Computed values

compound	space group	case	theory	E_f [eV per atom]	experimental value
Ti2ZnC MAX phase	-	-	r²SCAN	-0.62	-
MnTh2N4	I4/mmm	-	r²SCAN	-1.50	-
(ICl3O)(Cl2)	Cm	-	HSE06+D3	-0.09	-
NaGeIrO5	C2/c	-	r²SCAN+rVV10	-1.44	-
PdBr2	C2/m	-	optB86b-vdW	-0.27	PdBr2 (P21/c): formation enthalpy -0.36 eV/atom (298 K)
ThRhH5	Pmc2_1	-	r²SCAN	-0.40	-
RbAuTe	Pmma	-	r²SCAN+rVV10	-0.74	-
HgAu2O2	P4_12_12	-	r²SCAN+rVV10	-0.17	-
Cs2BeAs2	C2/c	-	HSEsol	-0.42	-
La2CrO4	I4/mmm	-	r²SCAN+U	-3.26	-
BaSr(CO3)2	P21/m	-	r²SCAN	-2.43	-
TaWSe4	Pm	-	r²SCAN+rVV10	-0.76	-
Sr2FeAsO6	Fm-3m	-	r²SCAN	-2.31	-
Tl2MoCl6	I4/mmm	-	r²SCAN+U+rVV10	-1.20	-
LiNiSn	P4/nmm	-	r²SCAN	-0.22	-
CaMn3Fe3P4	P-6m2	-	PBE	-0.63	-
Li2VF4	Imma	-	r²SCAN+U	-3.08	-
Rb3Zn6Ge2Sb4	I4/mmm	-	r²SCAN+rVV10	-0.19	-
LiIr	P-6m2	-	r²SCAN	-0.26	-
AlH3	R-3c	-	r²SCAN	-0.07	formation enthalpy -12 kJ/mol (298 K, calorimetry)
MnMo2N3	P6_3/mcm	-	r²SCAN	-0.47	-
Co3Se2	C2	-	r²SCAN	0.02	-
α-CdIn2Se4	-	-	HSEsol	-0.69	-
Sr2BiO2(AsO4)	Cmc21	-	PBE	-2.10	-
ordered Mg0.8Cd0.2Te	R3m	-	r²SCAN	-0.96	-
SrNi3O6	P-31m	-	r²SCAN+rVV10	-1.53	-
Cu(OH)F	P21/c	-	r²SCAN	-1.29	-
LiFeTiO4	P2_12_12_1	-	r²SCAN+U	-2.53	-
TlAuI2	I-42m	-	r²SCAN+rVV10	-0.36	-
Co3IrO6	R3	-	r²SCAN+U	-1.11	-
LiNbO2	P63/mmc	no spin	r²SCAN	-2.61	-
TlSi2Te	P-3m1	-	PBE	0.04	-